First-principles data

Calculations on NaCl·2H2O (P21/c) with r²SCAN+rVV10 yield a linear pressure coefficient of Eg of 161 meV/GPa, a calculated change in band gap per unit volumetric strain of -3.62 eV, a calculated derivative of the smallest direct gap with respect to ln V of -3.62 eV and a bulk modulus of 22.4 GPa.